Calculated properties

* CaFeCoC2 in I-4m2: HSE ΔH_f 0.31 eV atom⁻¹
* Ni2Cu3Ag3Al2 in Pm: MACE-MPA-0 (machine-learned potential) ΔH_f 0.08 eV atom⁻¹
* Hf3Co2Si2Ge in Cmc21: SOGGA ΔH_f -0.89 eV atom⁻¹
* TiV2C2 in Immm: HSE (remark: doubtful: it includes the strain energy of another functional's geometry) ΔH_f -0.80 eV atom⁻¹
* Zr2Fe8SiGe3 in Amm2: rVV10 (remark: doubtful: it includes the strain energy of another functional's geometry) ΔH_f -0.25 eV atom⁻¹
* Ga7P3As4 in R3m: r2SCAN+D3(BJ)-ATM ΔH_f -0.47 eV atom⁻¹
* SmAgPb in P63mc: GGA-PBEsol ΔH_f -0.42 eV atom⁻¹
* La4SnPbO10 in P2/m: MACE-MPA-0 (machine-learned potential) ΔH_f -2.78 eV atom⁻¹
* LaYCu4Si4 in Cmmm: rev-vdW-DF2 (remark: doubtful: it includes the strain energy of another functional's geometry) ΔH_f -0.59 eV atom⁻¹
* Cu2Sb2S5 in C2/m: rVV10 ΔH_f -0.27 eV atom⁻¹
* ordered Hf0.75Zr0.25Fe in P4/mmm: GGA-PBEsol ΔH_f -0.32 eV atom⁻¹
* Ga3N2P in P3m1: r2SCAN+D3(BJ)-ATM ΔH_f -0.37 eV atom⁻¹
* Mg3Ge2 in P43212: r2SCAN+SOC (remark: doubtful: it includes the strain energy of another functional's geometry) ΔH_f -0.13 eV atom⁻¹
* Nb3Mo3AgAl in R3: HSE ΔH_f 0.06 eV atom⁻¹
* CsRbTlBi in Imm2: GGA-PBEsol ΔH_f -0.30 eV atom⁻¹
* CaMg4Sn3 in P4/mmm: r2SCAN+SOC ΔH_f -0.35 eV atom⁻¹
* CaLaCo4As4 in P4/mmm: GGA-PBEsol ΔH_f -0.72 eV atom⁻¹
* CdPb3S4 in Pm-3m: rev-vdW-DF2 ΔH_f -0.61 eV atom⁻¹
* Nb6SnWS16 in Pm: rev-vdW-DF2 ΔH_f -1.00 eV atom⁻¹
* Li14Cu2O9 in P-3: r²SCAN ΔH_f -1.71 eV atom⁻¹
* Ba2Ru3O10 in C2/m: r²SCAN ΔH_f -1.68 eV atom⁻¹
* Mg4ZnSTe2Se2 in P1: GGA-PBEsol ΔH_f -0.96 eV atom⁻¹
* TiAl in Pmma: AM05 (remark: doubtful: it includes the strain energy of another functional's geometry) ΔH_f -0.32 eV atom⁻¹; vs experimental value: TiAl (P4/mmm): formation enthalpy = -75 kJ/mol
* TiWCoPtSi4 in Cm: PET-OMat-S (machine-learned potential) ΔH_f -0.36 eV atom⁻¹
* CaPb2SnTeS3 in Pm: MACE-MPA-0 (machine-learned potential) ΔH_f -0.83 eV atom⁻¹
* LaRuIn4 in Pmma: HSE (remark: doubtful: it includes the strain energy of another functional's geometry) ΔH_f -0.48 eV atom⁻¹
* ordered Rb0.5K2.5As in P3m1: DFT-LDA (remark: doubtful: it includes the strain energy of another functional's geometry) ΔH_f -0.36 eV atom⁻¹
* TiNbO4 in Pmma: GGA-PBEsol (remark: doubtful) ΔH_f -2.75 eV atom⁻¹
* Pt2ZnSi2 in C2/m: HSE ΔH_f -0.63 eV atom⁻¹
* Ag8P in I4/mmm: GGA-PBEsol ΔH_f 0.07 eV atom⁻¹
* W2IrRh in P4/mmm: r2SCAN+SOC (remark: doubtful: it includes the strain energy of another functional's geometry) ΔH_f -0.21 eV atom⁻¹
* Ta3NbV in C2/m: GGA-PBEsol ΔH_f 0.04 eV atom⁻¹